## Cl in an interfacial interstitial site of the GaAs/Ge(110) heterostructure, incorporated dose: 1.46x10^14 at/cm2
HSE results
energy of an interstitial in bulk Ge relative to the main interface site: 0.39 eV
interstitial site energy at the interface, referenced to the main interface site: 0.00 eV

## Sc in place of Ga at the interface of InAs on GaSb(001), 1.33×10¹⁴ per cm²
HSE results
dopant energy on the Ga sublattice deep inside GaSb, relative to the primary interface site: 0.07 eV
impurity energy on the Ga sublattice in the fourth atomic plane of GaSb, referenced to the principal interfacial site: 0.08 eV
solute energy relative to the main interface site (substituted for Ga, second atomic layer on the GaSb side): 0.00 eV

## Pt(110) contact on β-Ga2O3(100) with O replaced by F at the interface, incorporated dose: 1.89x10^14 at/cm2
HSE results
remark: a lone dopant may differ; an idealized interface; the same calculation in r2SCAN failed its lab check on Si and Ge
substitutional impurity energy on the O site in bulk β-Ga2O3, relative to the main interface site: 1.58 eV
E(O site, 5th atomic layer of β-Ga2O3) − E(main interface site): 0.64 eV
relative energy of the impurity substituting for O in the first β-Ga2O3 atomic layer, referenced to the main interface site: 0.00 eV

## As_Si substitutional defect at the Si(110)-SiO2 interface, graded-interface model, incorporated dose: 1.59x10^14 at/cm2
r²SCAN results
remark: another sort of site lies lower; a nearly equal site gives another shift; energies inside the oxide are probably several eV too high; an idealized interface; this method failed its lab check
dopant energy on the Si sublattice deep inside SiO2, relative to the primary interface site: 6.37 eV

## germanium replacing silicon at the interface between type-A NiSi2(111) and Si(111), incorporated dose: 1.95x10^14 at/cm2
r²SCAN results
remark: an idealized interface; this method failed its lab check
energy of the substitutional solute deep inside the Si region, relative to the primary interface site: 0.01 eV
energy at the substitutional site in the sixth Si atomic layer relative to the main interface site: 0.01 eV
relative energy (Si site in the 3rd Si atomic layer vs. main interface site): 0.01 eV
energy difference ΔE (substitutional site in the 2nd Si atomic plane minus main interfacial site): 0.00 eV
energy on the substitutional site in the first atomic layer of Si relative to the main interface site: 0.02 eV
impurity energy on the Si sublattice in the first atomic plane of NiSi2, referenced to the principal interfacial site: 0.23 eV

## interfacial Fe occupying Ga or In lattice sites in the In0.25Ga0.75N/GaN(0001) heterostructure, incorporated dose: 2.85x10^14 at/cm2
r²SCAN results
remark: a nearly equal site gives another shift
dopant energy on the Ga sublattice deep inside In0.25Ga0.75N, relative to the primary interface site: -0.02 eV

## In0.25Ga0.75N on (0001) GaN with Sb substitution for N at the interface, incorporated dose: 2.85x10^14 at/cm2
HSE results
dopant energy on the N sublattice deep inside GaN, relative to the primary interface site: 0.63 eV
impurity energy on the N sublattice in the first atomic plane of In0.25Ga0.75N, referenced to the principal interfacial site: 0.00 eV
dopant energy on the N sublattice deep inside In0.25Ga0.75N, relative to the primary interface site: 0.12 eV

## cadmium incorporated on aluminum, gallium or indium sites at the interface between In0.5Al0.5As and the In0.5Ga0.5As(001) substrate, incorporated dose: 1.44x10^14 at/cm2
HSE results
dopant energy on the Ga sublattice deep inside In0.5Ga0.5As, relative to the primary interface site: -0.02 eV
impurity energy on the Ga sublattice in the fourth atomic plane of In0.5Ga0.5As, referenced to the principal interfacial site: 0.00 eV
solute energy relative to the main interface site (substituted for Ga, second atomic layer on the In0.5Ga0.5As side): 0.01 eV
dopant energy on the Al sublattice deep inside In0.5Al0.5As, relative to the primary interface site: 0.11 eV

## C_Si at the TiSi(001)/Si(111) interface, incorporated dose: 1.95x10^14 at/cm2
r²SCAN results
remark: another sort of site lies lower; the contact is strongly strained; a lone dopant may differ; an idealized interface; this method failed its lab check
dopant energy on the Si sublattice deep inside TiSi, relative to the primary interface site: 1.76 eV
energy of an interstitial in bulk TiSi relative to the main interface site: 0.41 eV

## Pd dopant on the interfacial Ni site of the NiSi2(110)/Si(110) contact, incorporated dose: 1.59x10^14 at/cm2
r²SCAN results
remark: another sort of site lies lower; an idealized interface; this method failed its lab check
dopant energy on the Si sublattice deep inside NiSi2, relative to the primary interface site: -0.42 eV

## Co in place of Ni at the interface of NiSi(010) on Si(001), 1.69×10¹⁴ per cm²
r²SCAN results
remark: an idealized interface; this method failed its lab check
energy of an interstitial in bulk Si relative to the main interface site: 2.57 eV
solute energy relative to the main interface site (substituted for Ni, second atomic layer on the NiSi side): 0.06 eV
energy relative to the main interface site (Ni site, third atomic layer of NiSi): 0.00 eV
dopant energy on the Ni sublattice deep inside NiSi, relative to the primary interface site: 0.09 eV

## interstitial H at the C49-TiSi2(010)/Si(001) interface, incorporated dose: 1.69x10^14 at/cm2
HSE results
remark: another sort of site lies lower; the contact is strongly strained; an idealized interface; the same calculation in r2SCAN failed its lab check
energy of an interstitial in bulk Si relative to the main interface site: 1.64 eV
interstitial site energy at the interface, referenced to the main interface site: -0.03 eV
interstitial site energy inside C49-TiSi2, referenced to the main interface site: 0.94 eV